Calculated properties

We ran r2SCAN+rVV10//rev-vdW-DF2 on CH$_3$C(C)CHCCH$_3$* → CH$_3$C(C)CHCCH$_2$* + H* on Ru(0001) (remark: not checked against measurements) and found that its reaction energy (each species adsorbed separately) is -0.30 eV.

When CH$_2$N* → CH$_2$* + N* on Mo(321) is calculated with r2SCAN+rVV10//rev-vdW-DF2 (remark: not checked against measurements), the reaction energy (each species adsorbed separately) is -0.28 eV.